Computed values

HSE06 ΔSCF on r2SCAN+rVV10 geometries gives a Sn atom (in C6H18N3Sn; bonded to 3 N, and to O of the surface) of the adsorbed product of the step O-H* + Sn(NMe2)4 → O-Sn(NMe2)3* + HNMe2 on α-cristobalite SiO2(101) with 4.9 single silanols per nm² (coverage 0.61 per nm²) (remark: not checked against measurements; the product may have lower forms) a core-level Sn 3d5/2 binding-energy shift (relative to Sn bonded to 4 N in gaseous Sn(NMe2)4) of 1.36 eV. r2SCAN ΔSCF on r2SCAN+rVV10 geometries predicts that a surface Sn atom (bonded to 5 O, and to O of the adsorbate; 1.4 Å below the adsorbate-free surface's top heavy atom) beside the adsorbed product of the step MoO2Cl2 → MoO2Cl* + Cl* on bare (110) surface of rutile SnO2 (surface coverage 0.78 nm⁻²) (remark: its lab check passed, but had no case like this; the product may have lower forms) has a tin 3d5/2 core-electron binding energy shift (ΔCEBE) from the same level in the substrate of 0.43 eV, an initial-state part of BE(Sn 3d5/2) − BE(substrate Sn 3d5/2) of 0.35 eV and a ΔBE_final(Sn 3d5/2) vs. substrate peak of 0.08 eV.